DFT results

Q: What does HSE06 hybrid DFT give for a F–W defect pair (F_{O}–W_{Hf}) in ordered Hf0.5Zr0.5O2 (Pc, No. 7) (polar orthorhombic phase, Hf and Zr in alternate (001) planes, charge +1, spin 1, on the O site with 2 Hf and 1 Zr at a mean 2.11 Å, about C1 symmetry, nucleus: W with 6 O at 2.02 to 2.22 Å and 1 F at 2.14 Å, part of the defect and with the most spin) (remark: transition-metal guests' couplings missed their lab check; much of the isotropic part may be the PAW potential's error; the PAW potential made test molecules' isotropic parts too large; the orbital term is left out, and may be large; the isotropic part lacks core polarization; in a test radical the isotropic part was over 25% off the all-electron value)?
A: The principal ¹⁸³W hyperfine coupling constant (smallest in magnitude) is -171 MHz, the ¹⁸³W A-tensor principal component with the second-largest absolute value is -196 MHz and the ¹⁸³W hyperfine coupling Azz (principal component with the largest absolute value) is -203 MHz.

Q: What does HSE06 hybrid DFT give for a Ca–W defect pair (Ca_{Hf}–W_{Hf}) in monoclinic hafnium oxide (charge -2, spin 1, about C1 symmetry, nucleus: W with 7 O at 1.97 to 2.21 Å, part of the defect and with the most spin) (remark: transition-metal guests' couplings missed their lab check; much of the isotropic part may be the PAW potential's error; the PAW potential made test molecules' isotropic parts too large; the orbital term is left out, and may be large; the isotropic part lacks core polarization; in a test radical the isotropic part was over 25% off the all-electron value)?
A: The principal ¹⁸³W hyperfine coupling constant (smallest in magnitude) is -157 MHz, the ¹⁸³W A-tensor principal component with the second-largest absolute value is -179 MHz and the ¹⁸³W hyperfine coupling Azz (principal component with the largest absolute value) is -198 MHz.